Mg2O7Zn5 (No. 44), ordered, space group Imm2, 29% unlike pairs; MACE-MPA-0 (machine-learned potential); volume: 12 Å³ per atom
Cr3V5 (No. 123); PET-OMat-S (machine-learned potential); elastic constant C44: 9.74 GPa; Poisson's ratio (Hill average): 0.428
C2Cl4N3P (No. 63), 2 GPa; r²SCAN+D3(BJ); hole mass (harmonic mean over directions): 1.527 m_e
C8H18N2O4 (C2/m); rVV10 (remark: doubtful); hole mass (harmonic mean over directions): 4.154 m_e
Pd4In (Imma); DFT (LDA); density of states within about 0.2 eV of the Fermi level: 0.767 states/eV per atom
GeO4Ti (No. 141), using the ZrGeO4 cell parameters; PET-OMat-S+D3(BJ) (machine-learned potential); bulk modulus: 108 GPa
C10H8As3O6Ta (No. 5); DSH; computed smallest direct gap: 3.769 eV
K4NiPdS4 (No. 12), (001)-plane biaxial strain: -3.6%, cell clamped out of plane; DFT-HSE06; computed smallest direct gap: 2.909 eV; energy relative to the unstrained cell: 17.22 meV/atom; mean in-plane stress, positive in tension: -3.384 GPa
C20H8N2S4 (No. 4); rev-vdW-DF2; computed smallest direct gap: 1.726 eV
SrPbH2O2ClBr (P3m1), +1.6% uniaxial strain along [11-20]; MS1; hole mass (harmonic mean over directions): 1.826 m_e; energy relative to the unstrained cell: 0.561 meV/atom; uniaxial stress, positive in tension: 0.663 GPa
Ba3O6SrZn2 (No. 5); MACE-MPA-0 (machine-learned potential) (remark: without LO-TO splitting); highest zone-center phonon frequency: 494 cm⁻¹
Al3Ga4N4As3 (Imm2), on the lattice of Al3Ga4N4P3; OFR2; density of states within about 0.4 eV of the Fermi level: 0.096 states/eV per atom
hcp copper, +3% isotropic strain within the (0001) plane; DFT-r2SCAN (remark: without LO-TO splitting); highest zone-center phonon frequency: 255 cm⁻¹
BiCu3Se4 (No. 121); DFT-r2SCAN; reflectance at 589 nm: 23.29 %; refractive index at 589 nm: 2.618; extinction coefficient at 589 nm: 0.750; refractive index at 193 nm: 2.118; extinction coefficient at 193 nm: 2.181
NTaV (No. 129); DFT-PBEsol; volume: 11 Å³ per atom
C8H4Cr2S8P2 (No. 64); DFT-r2SCAN; hole mass (harmonic mean over directions): 1.313 m_e